According to PET-OMat-S (machine-learned potential), a neutral vacancy on the Ni sublattice (V_Ni) in monoclinic NiAl₄ [No. 12] (Ni-rich limit, 30-atom supercell) has an energy of formation of 1.41 eV.

At the PBE level, BeTiB [P-6m2] shows an a-axis length of 3.275 Å, a c of 3.153 Å, a mass density of 3.837 g/cm^3, a mean nearest-neighbor separation of 2.081 Å and a shortest interatomic distance of 1.891 Å.

According to PBEsol, bcc In has a D(E) averaged from about 0.2 eV below to about 0.2 eV above EF of 0.476 states/eV per atom and an average electron speed at the Fermi level of 14.43 10⁵ m/s.

At the PBE level, a neutral vacancy on the In sublattice (V_In) (site 1 of 3) in trigonal In₃Ga₂AlN₆ [No. 156] (supercell of 36 atoms) shows a total magnetization of the cell of 2.994 Bohr magnetons and a largest single-site spin moment (m_max) of 0.548 Bohr magnetons.

At the SevenNet-l3i5 (machine-learned potential) level, orthorhombic Ba₄SnPbO₈ [No. 65] shows an E_form of -2.16 eV/atom.

According to PBE, the (100) surface of ZrSiS [P4/nmm] (7.0 Å film) (remark: doubtful: it includes the strain energy of another functional's geometry) has a surface energy σ of 1.52 J/m^2.

According to PBE+D3(BJ), PbZnSe2 [R3m] has a me* of 0.17 m₀.

According to PBE+D3(BJ), P substituting for Se (site 1 of 3) in SnPtSSe3 [P3m1] (1 in 12) has a substitution energy of 0.55 eV.

At the r2SCAN level, a neutral vacancy on the As sublattice (V_As) (site 1 of 2) in monoclinic ordered Ba₀.₅Sr₀.₅Pd₂As₂ [No. 12] (relative to the pure elements, supercell of 30 atoms) (remark: doubtful: it includes the strain energy of another functional's geometry) shows an energy of formation of 1.32 eV.

According to PBE, a tetragonal PtCu₂(100) slab [No. 139] (5.5 Å thick film) has a work function φ of 5.13 eV.

According to PBE, a neutral vacancy on the Si sublattice (V_Si) (4-fold site) in hexagonal Si₂CGe [No. 186] (supercell of 32 atoms) has a largest displacement of a host atom of 0.395 Å.

According to LDA, a sheet of HfTiSe2Te2 [P2/m] (2 layers) (remark: doubtful: the k-mesh, or the interpolation on it, may be too coarse) has a D(E) averaged from about 0.2 eV below to about 0.2 eV above EF of 0.282 states/eV per atom.